HfMnGa in P63/mmc, No. 194 / r²SCAN / formation energy per atom: -0.40 eV/atom
Sc3Cu8Ag in P3m1, No. 156 / r²SCAN / formation energy per atom: -0.22 eV/atom
Y4AlSiO8N in P21/c, No. 14 / r²SCAN / formation energy per atom: -3.45 eV/atom
TiCo4Ga5 in P4/mmm, No. 123 / r²SCAN / formation energy per atom: -0.25 eV/atom
CuMg14AlO16 in Pmmm, No. 47 / r²SCAN / formation energy per atom: -2.83 eV/atom
FeSn3(PO4)6 in R3 / r²SCAN+U / formation energy per atom: -2.09 eV/atom
Ba8PtZn2 in C2/m, No. 12 / r²SCAN+rVV10 / formation energy per atom: -0.21 eV/atom
LTO La2CuO4 / r²SCAN / formation energy per atom: -2.85 eV/atom